First-principles data

1. Cu [Fm-3m], Mg_Cu, 1 out of 27: GGA-PBE substitution energy -0.19 eV
2. ordered In0.375Al0.625P [Cm], Ge_P (site 8 of 8), 1 out of 16: r²SCAN (remark: doubtful: it includes the strain energy of another functional's geometry) substitution energy 2.15 eV
3. In4GaAlP6 [P1], Pb_In (site 1 of 4), 1 out of 16: r²SCAN (remark: doubtful: it includes the strain energy of another functional's geometry) substitution energy 1.81 eV
4. gamma-Ge3N4, vanadium incorporated on the Ge sublattice (4-fold site), 1 out of 12: PET-OMat-S (machine-learned potential) substitution energy -1.12 eV
5. B2 RuAl, Cd_Al, 1 out of 16: r²SCAN (remark: doubtful: two programs disagree under PBEsol) substitution energy 3.23 eV
6. ordered Ge1.5Si1.5C [P3m1], Al_Si (site 2 of 3), 1 out of 12: GGA-PBE (remark: doubtful: it includes the strain energy of another functional's geometry) substitution energy -1.70 eV
7. ordered Ge0.5SiSn0.5C [P3m1], B_C (next to 4 Si), 1 out of 8: PET-OMat-S (machine-learned potential) substitution energy -0.67 eV
8. CrMn2O6, vanadium incorporated on the Cr sublattice in a sheet, 1 out of 4: GGA-PBEsol (remark: doubtful: it includes the strain energy of another functional's geometry) substitution energy -1.81 eV